First-principles data

When CaAg$_2$Ga(10-10) surface (R-3m, no. 166) (7.8 Å film) is calculated with PBEsol, the density of states within about 0.2 eV of the Fermi energy is 0.579 states/eV per atom.
We ran PBEsol on neutral interstitial yttrium in Y$_2$RuPt$_3$Ga$_4$ (P-4m2, no. 115) (30-atom cell, from the pure elements) and found that its energy of formation is 2.51 eV.
When a substitutional beryllium impurity at the gallium site (site 8 of 8) in ordered GaAs$_{0.5}$Sb$_{0.5}$ (Cm, no. 8) (1 in 24) is calculated with PBEsol, the a-axis lattice constant is 13.73 Å, the b is 4.139 Å, the unit cell dimension c is 14.37 Å, the mean dopant–neighbour distance over the 4 closest atoms is 2.352 Å and the relative change in mean atomic volume is -1.652 %.
When neutral carbon on the germanium site (site 3 of 3) in Si$_6$CGe$_5$ (P1, no. 1) (36-atom cell, from the pure elements) is calculated with r2SCAN+rVV10 (remark: doubtful: the cell isn't fully relaxed), the energy of formation is 1.12 eV.
We ran r2SCAN+D3(BJ)-ATM on In$_3$Se$_2$S$_2$(010) surface (C2/m, no. 12) (3.9 Å film) and found that its density of states within about 0.2 eV of the Fermi energy is 0.643 states/eV per atom.
We ran PBEsol on ZrCuSi(001) surface (Pnma, no. 62) (14.4 Å film) and found that its surface formation energy is 2.52 J/m2.
When a substitutional silver impurity at the zinc site in RuCu$_3$Zn$_4$ (P4/mmm, no. 123) (1 in 16) is calculated with r2SCAN, the density of states within about 0.4 eV of the Fermi energy is 0.337 states/eV per atom.
We ran r2SCAN+rVV10 on MoRu$_2$Ni(100) surface (Imm2, no. 44) (8.1 Å film) and found that its E$_{vac}$ − E$_F$ is 4.46 eV.
We ran r2SCAN on the neutral tungsten vacancy (site 1 of 2) in ordered W$_{0.8}$Mo$_{0.2}$Si$_2$ (Immm, no. 71) (30-atom cell) and found that its mean radial shift ⟨Δr⟩ of the defect's first neighbours (negative if inward) is -0.045 Å and its maximum change in position of a host atom is 0.060 Å.
We ran PBEsol on Sc$_2$Co$_2$Si(100) surface (C2/c, no. 15) (12.7 Å film) and found that its density of states within about 0.2 eV of the Fermi energy is 0.919 states/eV per atom.
When ordered Zr$_{0.5}$Ti$_{0.5}$NbN$_2$ (P3m1, no. 156) is calculated with r2SCAN, the density of states within about 0.4 eV of the Fermi energy is 0.311 states/eV per atom.
We ran r2SCAN+rVV10 on a 2D sheet of ordered Sn$_{0.5}$Ge$_{0.5}$Se (P2$_1$/c, no. 14) (2 layers) and found that its cleavage energy is 0.50 J/m2.
We ran PBEsol on the neutral lanthanum vacancy in LaPd$_6$In (P4/mmm, no. 123) (32-atom cell, from the pure elements) and found that its energy of formation is 5.46 eV.
We ran r2SCAN on Eu$_5$Pd$_2$(001) surface (C2/c, no. 15) (11.4 Å film) and found that its density of states within about 0.2 eV of the Fermi energy is 0.983 states/eV per atom, its spin polarisation in the vicinity of the Fermi level is 43.67 % and its largest single-site spin moment (m$_{max}$) is 7.053 μ_B.
When neutral carbon in an interstitial position in PdCu$_5$Zn$_6$ (Cmmm, no. 65) (36-atom cell) is calculated with r2SCAN, the maximum change in position of a host atom is 0.285 Å.
When Pt$_8$Sb (I4/mmm, no. 139) is calculated with SevenNet-0 (machine-learned potential), the isotropic shear modulus μ (Hill approximation) is 26.22 GPa, the VRH Young's modulus is 75.62 GPa, the c$_{11}$ is 262.1 GPa, the c$_{12}$ is 187.2 GPa, the c$_{13}$ is 205.9 GPa and the c$_{33}$ is 235.2 GPa.
We ran r2SCAN on LaAgAl$_4$Ge$_2$(10-10) surface (R-3m, no. 166) (6.1 Å film) (remark: doubtful) and found that its density of states within about 0.2 eV of the Fermi energy is 0.296 states/eV per atom.
When the (010) surface of BaSnS3 (Pnma) (7.9 Å film) is calculated with r2SCAN+D3(BJ), the surface formation energy is 0.58 J/m2.
We ran MACE-MPA-0 (machine-learned potential) on HfZrMoIr(110) surface (F-43m, no. 216) (9.2 Å film) and found that its surface formation energy is 2.18 J/m2.
We ran r2SCAN+rVV10 on Ti substituting for Sn in a sheet of HfZrSnS6 (1 in 4) and found that its VBM depth below vacuum is 6.87 eV.
We ran r2SCAN on a substitutional rhodium impurity at the hafnium site (15-fold site) in Hf$_5$Si$_3$ (P6$_3$/mcm, no. 193) (1 in 20) and found that its substitutional energy is 1.19 eV.
We ran SOGGA11 on HfNb2WN4 (P-6m2) and found that its density of states within about 0.4 eV of the Fermi energy is 0.354 states/eV per atom.
We ran vdW-DF3-opt2 on BaGa$_3$(10-11) surface (P6$_3$/mmc, no. 194) (14.5 Å film) and found that its E$_{vac}$ − E$_F$ is 3.74 eV.
We ran WC on the neutral niobium vacancy in Ta$_2$NbO$_6$ (P4$_2$/mnm, no. 136) (36-atom cell, from the pure elements) (remark: doubtful: it includes the strain energy of another functional's geometry) and found that its energy of formation is 1.15 eV.
We ran PBEsol+DMFT on a substitutional lithium impurity at the palladium site (site 2 of 2) in WPd$_3$ (I4/mmm, no. 139) (16.7% Li) and found that its largest screened d-shell local moment in the paramagnetic phase is 0.029 μ_B and its largest instantaneous d-shell moment m$_{inst}$ is 0.819 μ_B.
We ran HSE06+D3(BJ) on the neutral sulfur vacancy in BiSAt (P2$_1$/m, no. 11) (24-atom cell) and found that its theoretical width of the largest electronic gap close to E$_F$ is 1.336 eV and its theoretical HOMO-LUMO gap is 1.336 eV.
When neutral molybdenum on the lithium site (site 1 of 2) in LiMoS$_2$ (P-1, no. 2) (32-atom cell) is calculated with r2SCAN, the total spin magnetic moment of the cell is 1 μ_B and the largest single-site spin moment (m$_{max}$) is 0.717 μ_B.
We ran PET-OMat-S (machine-learned potential) on the (110) surface of RbKNaSb (F-43m) (11.5 Å film) and found that its surface formation energy is 0.19 J/m2.
When a substitutional germanium impurity at the antimony site in double perovskite Ba$_2$ScSbO$_6$ (1 in 4) is calculated with HSE06 (remark: doubtful), the total spin magnetic moment of the cell is 1 μ_B.
We ran HISS on Mg$_2$InPN$_4$ (Pmn2$_1$, no. 31) and found that its theoretical width of the largest electronic gap close to E$_F$ is 4.228 eV and its theoretical HOMO-LUMO gap is 4.228 eV.
When a substitutional nickel impurity at the iridium site in SrIr$_2$Zn (R-3m, no. 166) (1 in 16) is calculated with PET-OMat-S (machine-learned potential), the substitutional energy is 0.08 eV.
We ran PET-MAD-S 1.6 (machine-learned potential) on Ru$_2$RhPt (P4mm, no. 99) (remark: without LO-TO splitting) and found that its highest-frequency Γ mode without LO–TO splitting is 215 1/cm.